Calculated properties

Ba3Sb2 (tribarium diantimonide) [Fddd] | HSE06 hybrid DFT | calculated band gap 0.95 eV
Ti6Ta5NbN14 [P1] | r2SCAN meta-GGA | shear modulus 181 GPa | E-modulus 447 GPa
Pd2Ga2Al [P-3m1] | G0W0@r2SCAN | τ_e at 2 eV (G₀W₀) 15.6 fs | inelastic mean free path (IMFP) of 2 eV electrons from G₀W₀ 10.6 nm | inelastic mean free path (IMFP) of 5 eV electrons from G₀W₀ 3.6 nm | quasihole lifetime at 2 eV from one-shot GW 11.3 fs | hole IMFP at 2 eV (G0W0) 6.7 nm
Zn4Be3Si3O13 [P-43n] | r2SCAN meta-GGA | percentage of the positive CTE contribution offset by negative-Grüneisen modes at 300 K (r2SCAN) 8 % | orientationally averaged coefficient of linear thermal expansion α_L at 300 K from fully quasiharmonic r²SCAN calculations 3.9 ×10⁻⁶ K⁻¹
TaW3 [Fm-3m] | Eliashberg theory (on r2SCAN's linear response, with PBEsol's spin-orbit correction) | Sommerfeld constant from r2SCAN with any spin-orbit coupling correction included 4.11 mJ/(mol K²) | T_c (anisotropic Eliashberg, r2SCAN, any SOC correction included) 0.0 K | λ 0.18 | superconducting critical temperature T_c from the isotropic Eliashberg equations 0.0 K | λ_ep⟨(ħω)²⟩ in r²SCAN, including any correction for spin–orbit coupling 74 meV² | r2SCAN logarithmically averaged phonon energy ħω_log, with the spin-orbit coupling correction if any 18.3 meV
Y5Bi2O6F9 [Cmc2_1] | HSE06 hybrid DFT | calculated band gap 4.57 eV
GeSb2Te (0001) surface [R3m] | r2SCAN meta-GGA | γ_surf 0.06 J/m^2
ScPt2Ge [Cmcm] | anisotropic Eliashberg theory in r2SCAN | T_c (anisotropic Eliashberg, r2SCAN) 0.2 K